Calculated properties

Task: estimate the transition-state theory on rev-vdW-DF2//r2SCAN+rVV10 result for the reaction C2F3O* → CF3* + CO* at a full inhibitor layer of CF3COOH (bound by CF3COOH → C2OF3* + O* + ½ H2; 3.4 per nm²) on W (110), bare (1.48 nm² cell) (remark: r2SCAN+rVV10 missed its lab check on layers' densities and losses).
Answer: Arrhenius activation energy for the forward reaction (250 °C) 1.78 eV, log10 of the forward reaction rate constant in s⁻¹, T = 250 °C -3.9 and log₁₀ of the forward reaction rate per surface site (s⁻¹) at 250 °C, back reaction ignored -3.9

Task: estimate the LAK on r2SCAN geometries result for the metal atom (of those within 4 Å) whose 1s level changes most at an O vacancy (charge +2) in amorphous InGaZnO4 of low density (4.75 g/cm³) (remark: such values missed their lab check; a learned potential made the glass; some sites include a lasting rearrangement of the glass).
Answer: max abs(C_Q) of ⁷¹Ga for 8 sites with Ga as that atom 60.1 MHz and 1σ dispersion of the absolute quadrupole coupling constant C_Q of gallium-71 over 8 sites occupied by gallium 19.8 MHz